Calculated properties

B2GP-PLYP-D3(BJ)//ωB97X-D3(BJ) run on polar dissociation of an isolated SiBr3 molecule to SiBr2⁺ and Br⁻ by electron impact (remark: not checked against measurements) finished: thermochemical threshold energy at 0 K = 8.11 eV
B2GP-PLYP-D3(BJ)//ωB97X-D3(BJ) run on the gas-phase dissociative ionization e⁻ + AlCl3(PH3) → AlCl3 + PH3⁺ + 2 e⁻ (remark: not checked against measurements) finished: thermochemical threshold energy at 0 K = 10.53 eV
B2GP-PLYP-D3(BJ)//ωB97X-D3(BJ) run on gas-phase dissociative ionization e⁻ + InCl3(OMe2) → InCl2(OMe2)⁺ + Cl + 2 e⁻ (remark: not checked against measurements) finished: thermochemical threshold energy at 0 K = 10.83 eV
ωB97M-V//ωB97X-D3(BJ) run on gas-phase dissociative electron attachment e⁻ + SiH2(iBu) → SiH2⁻ + iBu (remark: not checked against measurements) finished: thermochemical threshold energy at 0 K = 1.55 eV
ωB97M-V//ωB97X-D3(BJ) run on gas-phase dissociative ionization e⁻ + In(iPr)2 → In(iPr)⁺ + iPr + 2 e⁻ (remark: not checked against measurements) finished: thermochemical threshold energy at 0 K = 7.40 eV
PBE0-D3(BJ)//ωB97X-D3(BJ) run on gas-phase dissociative ionization e⁻ + Ni(OH)(acac) → Ni(acac) + OH⁺ + 2 e⁻, acac: acetylacetonato (remark: not checked against measurements) finished: thermochemical threshold energy at 0 K = 16.47 eV
ωB97M-V//ωB97X-D3(BJ) run on gas-phase dissociative electron attachment e⁻ + AlMe2(vinyl) → AlMe(vinyl)⁻ + CH3 (remark: not checked against measurements) finished: thermochemical threshold energy at 0 K = 2.59 eV
ωB97M-V//ωB97X-D3(BJ) run on gas-phase ion-pair formation e⁻ + BH2Ph → BH2⁺ + Ph⁻ + e⁻ (remark: not checked against measurements) finished: thermochemical threshold energy at 0 K = 12.23 eV
ωB97M-V//ωB97X-D3(BJ) run on gas-phase electron-impact dissociative ionization e + TiCl3(NCO) → TiCl3⁺ + NCO + 2e (remark: not checked against measurements) finished: thermochemical threshold energy at 0 K = 12.93 eV
CCSD(T)//ωB97X-D3(BJ) run on gas-phase dissociative ionization e⁻ + InMe2(NHMe) → InMe(NHMe)⁺ + CH3 + 2 e⁻ (remark: not checked against measurements) finished: thermochemical threshold energy at 0 K = 8.91 eV
CCSD(T)//ωB97X-D3(BJ) run on polar dissociation of an isolated TaH2F2 molecule to TaH2F⁺ and F⁻ by electron impact (remark: not checked against measurements) finished: thermochemical threshold energy at 0 K = 11.25 eV
ωB97M-V//ωB97X-D3(BJ) run on gas-phase ion-pair formation e⁻ + Hf(EtCp)(NMe2)3 → Hf(NMe2)3⁺ + EtCp⁻ + e⁻ (remark: not checked against measurements) finished: thermochemical threshold energy at 0 K = 8.02 eV
ωB97M-V//ωB97X-D3(BJ) run on the gas-phase dissociative ionization e⁻ + InBr3(thf) → InBr3 + THF⁺ + 2 e⁻, thf: tetrahydrofuran (remark: not checked against measurements) finished: thermochemical threshold energy at 0 K = 10.35 eV
r²SCAN-D4//ωB97X-D3(BJ) run on gas-phase dissociative electron attachment e⁻ + ZrCl2(OMe)2 → ZrCl2(OMe) + OCH3⁻ (remark: not checked against measurements) finished: thermochemical threshold energy at 0 K = 3.35 eV
CCSD(T)//ωB97X-D3(BJ) run on gas-phase dissociative ionization e⁻ + IrMeF3 → IrMeF2 + F⁺ + 2 e⁻ (remark: not checked against measurements; a ground state's spin is unsure) finished: thermochemical threshold energy at 0 K = 19.97 eV
B2GP-PLYP-D3(BJ)//ωB97X-D3(BJ) run on gas-phase dissociative electron attachment e⁻ + Ru(EtCp)(dmpd) → Ru(dmpd) + EtCp⁻, dmpd: 2,4-dimethylpentadienyl (remark: not checked against measurements) finished: thermochemical threshold energy at 0 K = 4.07 eV
CCSD(T)//ωB97X-D3(BJ) run on gas-phase dissociative ionization e⁻ + AlHMeCl → AlMeCl⁺ + H + 2 e⁻ (remark: not checked against measurements) finished: thermochemical threshold energy at 0 K = 10.54 eV
ωB97M-V//ωB97X-D3(BJ) run on the gas-phase ion-pair formation e⁻ + YH2(OH) → YH2⁺ + OH⁻ + e⁻ (remark: not checked against measurements) finished: thermochemical threshold energy at 0 K = 10.11 eV
B2GP-PLYP-D3(BJ)//ωB97X-D3(BJ) run on gas-phase electron-impact dissociative ionization Ir(OAc)3 + e⁻ → OAc⁺ (rearranged) + Ir(OAc)2 + 2e⁻ (remark: not checked against measurements) finished: thermochemical threshold energy at 0 K = 10.98 eV
r²SCAN-D4//ωB97X-D3(BJ) run on the gas-phase dissociative ionization e⁻ + Co(CO)(NO)(SMe2) → Co(CO)(SMe2)⁺ + NO + 2 e⁻ (remark: not checked against measurements) finished: thermochemical threshold energy at 0 K = 8.63 eV
CCSD(T)//ωB97X-D3(BJ) run on ionizing collision of an electron with a free CF2ClI molecule producing CF2Cl + I⁺ + 2e finished: thermochemical threshold energy at 0 K = 12.31 eV
ωB97M-V//ωB97X-D3(BJ) run on gas-phase dissociative electron attachment e⁻ + ZnEt2(NMe3) → ZnEt(NMe3)⁻ (as loosely held pieces) + C2H5 (remark: not checked against measurements) finished: thermochemical threshold energy at 0 K = 2.32 eV
B2GP-PLYP-D3(BJ)//ωB97X-D3(BJ) run on gas-phase dissociative ionization e⁻ + Si(vinyl)Cl2 → Si(vinyl)Cl + Cl⁺ + 2 e⁻ (remark: not checked against measurements) finished: thermochemical threshold energy at 0 K = 16.11 eV
ωB97M-V//ωB97X-D3(BJ) run on gas-phase dissociative ionization e⁻ + AcOnBu → CH3C(O)OCH2 + nPr⁺ (rearranged) + 2 e⁻, parent molecule: butyl acetate (remark: a structure keeps a stray imaginary mode) finished: thermochemical threshold energy at 0 K = 10.83 eV